Simulation summary

Within HSE, Al_Ga-F complex near the a-Al2O3/a-InGaZnO4 interface (6.3 Å into the amorphous InGaZnO4 from interface 1) (remark: one site in one model; not checked against measurements) is found to have a binding energy (positive if bound) relative to interstitial F 6.3 Å into the amorphous InGaZnO4, Fermi level at the VBM of amorphous InGaZnO4 of -2.37 eV and an E_b (positive if bound) vs. interstitial F 6.3 Å into amorphous InGaZnO4, E_F at mid-gap of amorphous InGaZnO4 of -0.49 eV.

CCH2CH2CH(O)CHC(a) → CCH2CHCH(O)CHC(a) + H(a) on the Ru(0001) facet was studied in r²SCAN+rVV10//rev-vdW-DF2 (remark: not checked against measurements), where its ΔE_rxn (species adsorbed separately) equals 0.44 eV.

Within ωB97M(2)//PBE0-D3(BJ), the gas-phase reaction Ga(OEt) → Ga(OH) + C2H4 (remark: not checked against measurements) is found to have a Δ‡H at 298 K (one step) of 265.9 kJ mol⁻¹.

An In atom (bonded to 5 O; to 6 O without the defect; 2.59 Å from the defect) at an O vacancy (charge +2; the missing O was bonded to 1 In, 2 Ga and 1 Zn; nearest metals Zn at 2.3 Å, In at 2.6 Å, Ga at 2.8 Å, Ga at 2.9 Å and Ga at 3.1 Å) in a-In–Ga–Zn–O with cation ratio In:Ga:Zn = 1:3:6 was studied in LAK on r²SCAN geometries (remark: such values missed their lab check, which had only other elements; a learned potential made the glass), where its C_Q (e²qQ/h) of ¹¹⁵In equals 357 MHz.